DFT results

Compound  Space group  Case  Theory  Remark  Computed band gap E_g [eV]
Th3SeS2  P-3m1  -  LDA  -  0.0
BiY2O5  P21/c  non-spin-polarized  r2SCAN+rVV10  -  1.1
BaMg2Sn  Pnma  -  r2SCAN  -  0.0
ordered SnTe0.5S0.5  R-3m  -  r2SCAN+rVV10  without spin-orbit coupling  0.0
CrCs18As14O4I10  P1  -  HSE06  -  1.1
ZrGaBiO5  C2  non-spin-polarized  r2SCAN+rVV10  -  2.8
Pb3SnTe4  P4/mmm  -  GW (G0W0 from r2SCAN)  -  0.7
Hg2XeF6  Cmce  -  HSE06  -  2.4
LaTiSbS6  Pmc21  -  r2SCAN+rVV10  -  0.4
CNCl  Pmmn  -  HSE06+D3  -  7.4
TaTi3C4  Pm-3m  -  r2SCAN  -  0.0
MnNb3P4  Pmm2  -  r2SCAN+rVV10  -  0.0